- TaNb4Si3 [C2/c], neutral Nb-on-Ta antisite, 32-atom cell: HISS density of states within about 0.4 eV of the Fermi energy 0.396 states/eV per atom
- Pd4Cu3Sn2 [C2/m], neutral Sn-on-Cu antisite (next to 8 Pd and 4 Sn), 36-atom cell: GGA-PBEsol density of states within about 0.4 eV of the Fermi energy 0.354 states/eV per atom
- TaRuSi [Pnma, No. 62], neutral Ru on the Ta site (Ru(Ta)), 24-atom cell, from the pure elements: optPBE-vdW (remark: doubtful: it includes the strain energy of another functional's geometry) energy of formation 0.59 eV
- Y2S2Te [Immm]: PET-OMat-S (machine-learned potential) Voigt–Reuss–Hill shear modulus 22.05 GPa, VRH Young's modulus 57.24 GPa, Hill-averaged Poisson ratio 0.298, isotropic aggregate V_P 4.359 km/s, transverse wave speed c_T in a polycrystalline solid 2.339 km/s, elastic Debye temperature θ_D 249.0 K
- PdZn3 [C2/m, No. 12], neutral Pd vacancy (V(Pd)), 32-atom cell: GAM density of states within about 0.4 eV of the Fermi energy 0.288 states/eV per atom
- Pt2ZnAu [C2/c, No. 15]: GGA-PBEsol volume 15.1 Å³/atom
- Cd2P3I [C2/c, No. 15], (0 1 0) facet, 4.6 Å film: optB86b-vdW (remark: doubtful: it includes the strain energy of another functional's geometry) surface energy σ 0.83 J/m2
- TiNbVSn [F-43m, No. 216], (1 1 0) facet, 4.5 Å film: r²SCAN (remark: doubtful) vacuum work function 4.29 eV